Simulation summary

- P4̅m2 InAlP2 with Se at 6.8×10²⁰ cm⁻³ on 3.12% of P sites, ordered alloy, periodic array of neutral dopants, at the undoped r2SCAN lattice, no spin-orbit coupling: LAK on r2SCAN geometries (remark: not checked against measurements) number of free electrons per dopant 1
- ZnO:Bi (P6_3mc, N_Bi = 5.9×10²⁰ cm⁻³, substitutional on 1.39% of the Zn sublattice), periodic array of neutral dopants, at the undoped r2SCAN lattice, no spin-orbit coupling: DFT-r2SCAN (remark: not checked against measurements; one dopant per cell can't show mixed charge states) number of free electrons per dopant 1